Formula & Case & Method & Remark & Log10 of the rate of crossing the barrier in s⁻¹ (from the gas at 1 Torr, per free site, 25 °C) & Log10 of the rate of crossing the barrier in s⁻¹ (from the gas at 1 Torr, per free site, 250 °C) & Log10 of the rate of crossing the barrier in s⁻¹ (from the gas at 1 Torr, per free site, 600 °C) \\
\hline
Si(100)-(2×1), with one Cl on each dimer atom & etch step (*Ge)SiCl3 + HCl(g) → *GeH + SiCl4(g) (HCl breaking the last Si-Ge back bond; once the site has reacted with 2 Cl2; Ge in place of two of the site's Si neighbours), 1.18 nm² cell & transition-state theory on r²SCAN+rVV10 & this method missed its lab check on barriers; a higher saddle may lie on the way; a lower path may exist; includes the strain of a crowded layer; other bonds change too & -3.1 & -0.4 & 1.2 \\